When SrTiO3 (perovskite) ((111) film clamped to the lattice of SrIrO3, space group Cc, pseudocubic axes a ≤ b ≤ c) is calculated with PBEsol on r2SCAN+rVV10 geometries (remark: this method missed its lab check), the optical dielectric constant ε_opt (E ∥ a) is 6.07, the high-frequency relative permittivity ε∞ in the b direction is 6.11 and the high-frequency relative permittivity parallel to the c axis is 6.11. We ran rev-vdW-DF2 on adsorbed CH on Ir(111) and found that its nearest surface Ir distance from adsorbate C is 2.01 angstrom and its intra-adsorbate C–H bond length is 1.10 angstrom. When F on O's site in amorphous In-Ga-Zn oxide (In:Ga:Zn = 1:4:1) (at an O site originally bonded to Ga at 1.82 Å, Ga at 1.83 Å, Zn at 2.02 Å) is calculated with HSE06 (relaxed in HSE06) (remark: a learned potential made the glass; not checked against measurements; one site in one model; the ion has left its site, so it's more like an interstitial near a neutral vacancy), the (+/-) transition level below the conduction band is -0.15 eV. When the reaction of [Ga(CH3N5)(OH)(H2O)4]²⁺ with CH2N5⁻ in water to give [Ga(CH3N5)2(OH)2(H2O)2]⁺ and H2O (ligand, in any protonation state: 5-aminotetrazolate) is calculated with ωB97M-V/SMD//B3LYP-D4 with 12 explicit outer waters (remark: this method missed its lab check; the method's mean absolute error on like measurements is 1.8 log units; a structure keeps a stray imaginary mode), the common logarithm of the equilibrium binding constant at 25 °C is 2.9 and the standard Gibbs free energy of reaction at 25 °C is -16.7 kJ mol⁻¹. When the aqueous cleavage of the Si-Si bond of SiH2(SiH3)-SiH3 (a cluster model of silicon) by OH⁻ (3 further explicit waters, etchant at 1 mol/L, associative path) is calculated with r2SCAN-D4/SMD//B3LYP-D4 (remark: this method missed its lab check), the relative Gibbs energy of the pre-reactive complex (25 °C, separated reactants as zero) is 31.3 kJ mol⁻¹, the G(TS1) − G(separated reactants) for Si–O formation at 25 °C is 48.3 kJ mol⁻¹, the ΔG for forming the first intermediate, an adduct, from the separate reactants at 25 °C is 37.5 kJ mol⁻¹, the ΔG(TS2, Si–Si cleavage) vs. separated reactants at 25 °C is 56.4 kJ mol⁻¹, the Gibbs free energy change at 25 °C from the separated reactants to the second intermediate, with the bond broken and a new group bonded to the central atom is 39.7 kJ mol⁻¹ and the Gibbs free energy of the product complex relative to the separated reactants at 25 °C is -57.6 kJ mol⁻¹. We ran r2SCAN-D4/SMD//B3LYP-D4 with no outer waters on the aqueous equilibrium [NbO(OH)4(H2O)]⁻ + C6H8O7 ⇌ [Nb(C6H5O7)(OH)3]⁻ + 3 H2O (ligand, in any protonation state: citrate) (remark: not checked against measurements, and ωB97M-V/SMD's mean absolute error on binding constants is 8.1 log units) and found that its log K value for the reaction at 25 °C is 18.7. When interstitial-site C at the 86° asymmetric boundary joining (8 -9 1 5) and (4 -3 -1 -15) grain surfaces in Ru (hcp) (84 sites prescreened with a machine-learned potential, this one at rank 44 from the most stable, 0.97 solute atoms per square nanometre) is calculated with RPBE (remark: not checked against measurements), the segregation energy E_seg, referenced to the lowest-energy site in bulk Ru (negative means segregation is favorable) is -0.58 eV. When an O vacancy holding one H (charge 0; as H on metal; the missing O was bonded to 1 In, 1 Ga and 2 Zn; nearest metals Zn at 1.7 Å, In at 2.1 Å, Ga at 2.3 Å, Zn at 2.4 Å and In at 3.4 Å) in InGaZnO4 (amorphous, quench rate = 270 K/ps) is calculated with HSE06 on r2SCAN geometries (remark: not checked against measurements; a learned potential made the glass; it may ionize in a larger cell; this form is never the stable one in HSE06), the second-moment width √M2 of the full In, Ga and H ESR hyperfine envelope is 215.5 mT, the root-mean-square width of the entire electron spin resonance spectrum arising from indium, gallium and hydrogen hyperfine interactions (neglecting the nucleus that broadens it most) is 59.3 mT and the spin PR (fraction of the ~170-atom supercell) is 0.049. We ran LDA on r2SCAN+rVV10 geometries on an isolated slab with 8 metal-atom layers built from bulk non-polar Pbcn ZrO2 in the (011) orientation (planes indexed using lattice constants 5.0, 5.6, 5.2 Å, after adsorption of 2 H2O on each face of the 38 Å² cell) (remark: not checked against measurements; the Pbcn crystal isn't quite a minimum; it may have no barrier to the lower form; sensitive to the arrangement of H; only metastable) and found that its size of the vacuum-level shift from one face to the other is 0.00 eV. We ran PBEsol on rescaled r2SCAN geometries on an unsupported 0.43-nm-thick nanosheet with (100) faces, made of Mo3 Si1 [Pm-3n, no. 223] (3-layer slab, Mo/Si-terminated on both sides) (remark: this method missed its lab check on elements' work functions) and found that its workfunction ϕ is 4.75 eV. When the gas-phase reaction Sn(NMe2)4 + NH3 → Sn(NH2)(NMe2)3 + HNMe2 is calculated with ωB97M-V//PBE0-D3(BJ) (remark: not checked against measurements), the reaction enthalpy at 298 K is 0.6 kJ mol⁻¹, the ΔG_rxn at 298 K and 1 bar is -12 kJ mol⁻¹, the ΔG_rxn at 500 K and 1 bar is -21 kJ mol⁻¹ and the ΔG_rxn at 700 K and 1 bar is -31 kJ mol⁻¹. We ran B2GP-PLYP-D3(BJ)//ωB97X-D3(BJ) on the gas-phase dissociative ionization e⁻ + RuH(CO)4 → Ru(CO)4 + H⁺ + 2 e⁻ (remark: not checked against measurements) and found that its thermochemical threshold at 0 K is 15.70 eV. When Al(N(CH3)2)* → Al* + N(CH3)2* on Al/Sc-terminated Al3Sc(111) is calculated with rev-vdW-DF2 (remark: this method puts whole depositions too far uphill), the reaction energy with each species adsorbed separately is 0.00 eV. When the aqueous oxidation of the Si-H bond of Si(SiH3)(CH3)(OH)-H (a cluster model of silicon with carbon) by HO2⁻ (microsolvated by 3 additional H2O, c(etchant) = 1 mol/L, oxidation in multiple steps) is calculated with ωB97M-V/C-PCM//B3LYP-D4 (remark: this method missed its lab check; no saddle was found, so a constrained structure stands in for it), the G(TS1) − G(separated reactants) for Si–O formation at 25 °C is 28.1 kJ mol⁻¹. We ran transition-state theory on r2SCAN+rVV10 on the reaction [C5H7O2]* + Mo(MeCp)(CO)2(NO) → [C5H7O2]Mo(MeCp)(CO)(NO)* + CO (Mo(MeCp)(CO)2(NO) = dicarbonyl(methylcyclopentadienyl)(nitrosyl)molybdenum) at a full inhibitor layer of acetylacetone (enol) (bound by Hacac + OH* → C5H7O2* + H2O; 3.6 per nm²), less one molecule per cell, on amorphous Al2O3 with 7.2 OH/nm² (cell footprint 1.11 nm², gas pressure set to 10 Pa) (remark: not checked against measurements; an unconfirmed saddle; one patch of a glass that a learned potential made; the slab has a lower form; with estimated vibrations) and found that its log10(net TOF / s⁻¹) at 150 °C, without competing reactions is -25.4, its log10(net TOF / s⁻¹) at 250 °C, without competing reactions is -21.1 and its log10(net TOF / s⁻¹) at 350 °C, without competing reactions is -18.1. We ran r2SCAN+rVV10 on one Xe atom in H-free amorphous silicon oxycarbide with 9 at.% C (Si42C10O64 model) (remark: not checked against measurements; the glass is a bond-switching model) and found that its E_sol (most stable site, vs. free gas, < 0 if bound, median of 5 cells) is -0.42 eV and its solution energy E_sol including ZPE at the lowest-energy site (vs. the free gas, negative = bound, median of 5 cells) is -0.41 eV. We ran PBEsol on Zr3Al [Pm-3m] (r2SCAN structure) and found that its mean Fermi velocity vF is 4.07 ×10⁵ m/s. When bis(ethylcyclopentadienyl)ruthenium adsorbed on a full inhibitor layer of butylphosphonic acid (bound by BuPO3H2 + OH* → PC4H10O3* + H2O; 3.3 per nm²), less one molecule per cell, on amorphous HfO2 with 6.7 OH/nm² (1.19 nm² periodic slab model) is calculated with rev-vdW-DF2//r2SCAN+rVV10 (remark: not checked against measurements; one patch of a glass that a learned potential made), the molecular adsorption energy (negative if bound) is -1.17 eV. When the reaction MoCl5 → MoCl4* + Cl* at a full inhibitor layer of benzotriazole (bound by benzotriazole → C6H5N3*; 2.0 per nm²) on bare tungsten(110) (1.48 nm² periodic slab model) is calculated with r2SCAN+rVV10 (remark: not checked against measurements; the inhibitors move aside, over an unknown barrier), the E(adsorbed products) − E(separated reactants) is -5.02 eV. When the aqueous cleavage of the Si-C bond of Si(OSiH3)(OH)2-CH3 (a cluster model of a low-k organosilicate) by acid hydrolysis with H3O⁺ (3 further explicit waters, etchant at 1 mol/L, dissociative path) is calculated with ωB97M-V/SMD//B3LYP-D4 (remark: this method missed its lab check; probably too high, as the hydronium must stay beside the bond), the ΔG‡ at 25 °C (maximum rise in G from the reactants or any prior minimum) is 177.5 kJ mol⁻¹, the base-10 logarithm of the per-bond Eyring rate in s⁻¹ at 25 °C and an etchant concentration of 1 mol L⁻¹ is -18.3 and the log10 of the bimolecular Eyring rate constant per bond (L mol⁻¹ s⁻¹, 25 °C, dilute limit) is -18.3. We ran PBE0-D3(BJ) on the gas-phase reaction WBr3 → WBr2 + Br and found that its reactant W-Br distance to the leaving group is 2.380 angstrom, its total Mayer-Wiberg bond order to the leaving ligand is 1.03, its compliance-based force constant of the bond that breaks is 247 N/m, its QTAIM charge of the leaving ligand in the reactant is -0.47 e and its ΔE_elec for dissociation into unrelaxed fragments is 390 kJ mol⁻¹. When the reaction H(g) → H(surface) on H-adsorbed AlN(10-10) (θ = 19.4 H/nm², initially adsorbate-free surface) (in-plane supercell area: 0.93 nm2) is calculated with rev-vdW-DF2//r2SCAN+rVV10 (remark: not checked against measurements; a rebuilt layer, which a real surface needn't reach), the mean ΔE_rxn from zero up to this coverage is -2.78 eV. When an O atom (bonded to 3 In and 1 Ga; 3.38 Å from the defect) at an O vacancy holding two H (charge 0; as two H on metals; the missing O was bonded to 2 In and 2 Zn; nearest metals Zn at 2.0 Å, In at 2.1 Å, In at 2.2 Å, Zn at 2.5 Å and Zn at 3.4 Å) in amorphous mixed oxide of indium, gallium and zinc in the atomic proportions 2:1:1 is calculated with r²SCAN (remark: not checked against measurements; a learned potential made the glass; with the core hole its sign may differ), the O 1s BE shift (initial state only) vs. mean O BE of the defect-free film is 0.63 eV and the defect-induced initial-state shift in the O 1s binding energy of the same atom is 0.21 eV. When a bilayer van der Waals heterostructure of CdBr2 on InSe in the antiparallel AbbA CbA configuration (stacking sequence read from the bottom up, capital letters denote anions, lattice-matched by strain) is calculated with HSE06 on r2SCAN+rVV10 geometries (remark: not checked against measurements), the computed band-gap energy is 2.37 eV.